Calculated properties

## Fe3Ir8(010) surface [C2/m], top layer Fe3Ir8, then Fe3Ir8
r²SCAN results
moment within spheres of topmost atoms (Fe): 3.34 μB

## tetragonal perovskite barium metatitanate, molybdenum atom occupying a barium lattice site
HSE results
remark: By its imaginary polar vibration the perfect crystal would distort at 0 K, and these numbers are for the undistorted form
transition level above valence band (+4/+3): 1.77 eV
transition level below conduction band (+4/+3): 1.58 eV
transition level above valence band (+3/+2): 2.08 eV
transition level below conduction band (+3/+2): 1.28 eV

## YFeF6 [C2/m]
r2SCAN+U+rVV10 results
theoretical least direct gap: 3.97 eV

## Ca5Ga2As6 [Pbam]
r²SCAN results
energy of formation: -1.13 eV/atom

## gallium(II) oxide (GaO) [P4_12_12], neutral oxygen monovacancy, O-rich
r²SCAN results
unrelaxed formation energy: 5.14 eV
change of net moment: 0.0 μB

## cubic perovskite BaNbO3 [Pm-3m], neutral O vacancy, O-rich
r²SCAN results
defect formation energy: 6.78 eV

## Ca3MgTe4(110) surface [P4/mmm], top layer Ca3MgTe4, then Ca3MgTe4, from the bulk band edges
r2SCAN+rVV10 results
electron affinity: 2.85 eV

## In4As3Se [I-42m], dilute Si solute
r2SCAN+rVV10 results
remark: it replaces Se; with a chemical potential of -1.31 eV for the replaced atom
heat of solution from its element: -1.17 eV

## Y3RuPd2(001) surface [P4/mmm], top layer Y, then Ru
r²SCAN results
work function: 3.18 eV

## 4H-carborundum, phosphorus atom occupying a carbon lattice site adjacent to a beryllium atom occupying a silicon lattice site
HSE results
remark: shallow levels aren't counted
highest stable charge: 1 e
lowest stable charge: -1 e

## BaF3(010) surface [Pmmn], top layer F, then BaF
r²SCAN results
moment within spheres of topmost atoms (F): 0.50 μB

## VPd6Cu [P4/mmm], neutral palladium monovacancy, 1c site (0.5, 0.5, 0), under Pd-rich conditions
r²SCAN results
unrelaxed formation energy: 1.66 eV
change of net moment: 0.0 μB